Computed values

crystal; symmetry; case; theory; remark; formation energy [eV]
A15 Mo3Ge; -; neutral Ge vacancy (VGe), molybdenum-rich, 32 atoms/cell; DFT (LDA); -; 2.25
Al7Mo; Pm-3; neutral H interstitial, 32-atom cell, from the pure elements; optB86b-vdW; doubtful: it includes the strain energy of another functional's geometry; 0.08
In2Al2PAs3; R3m, no. 160; neutral As vacancy (VAs) (next to 4 In), 32-atom simulation cell, with respect to the elemental phases; DFT-r2SCAN; doubtful: it includes the strain energy of another functional's geometry; 2.55
SiSn; Ama2, no. 40; neutral Sn vacancy (VSn) (next to 2 Si and 2 Sn), tin-rich, 48 atoms/cell; PET-OMat-S (machine-learned potential); -; 0.27
BiF5 (bismuth pentafluoride); I4/m, no. 87; neutral Bi vacancy (VBi), bismuth-rich, 24 atoms/cell; PET-OMat-S (machine-learned potential); doubtful: it includes the strain energy of another functional's geometry; 11.28
RuIrO4; P-421m, no. 113; neutral O vacancy (VO) (next to 2 Ir and 1 Ru), 24-atom simulation cell, with respect to the elemental phases; SevenNet-l3i5 (machine-learned potential); -; 3.53
Al4Se3S; P3m1, no. 156; neutral Se-on-S antisite (SeS), 32-atom simulation cell, with respect to the elemental phases; DFT (LDA); doubtful: it includes the strain energy of another functional's geometry; 0.43
LaYO3; P3m1; neutral La-on-Y antisite, 30-atom cell, from the pure elements; SevenNet-0 (machine-learned potential); -; 0.11
SnGe7; Pmm2, no. 25; neutral H interstitial (H_i), tin-rich, 32 atoms/cell; DFT (LDA); doubtful: it includes the strain energy of another functional's geometry; 0.62
FeSi-type RuSi; P213; neutral Si-on-Ru antisite, 32-atom cell, Si-rich; DFT-PBEsol; doubtful: it includes the strain energy of another functional's geometry; 0.60
WMo3SeTe7; P3m1, no. 156; neutral Te vacancy (VTe) (site 1 of 7), 36-atom simulation cell, with respect to the elemental phases; rVV10; -; 1.89
Se (selenium); P3121, no. 152; neutral Se interstitial (Se_i), referenced to the elemental phases, 27 atoms per supercell, biaxial ε_∥ = -0.8% in (0001); PBE+D3(BJ); doubtful: it includes the strain energy of another functional's geometry; 1.61